Within PBEsol+SOC, AuPt2Sn (P4/mmm, tetragonal) is found to have a density of states within about 0.2 eV of the Fermi energy of 0.525 states/eV per atom.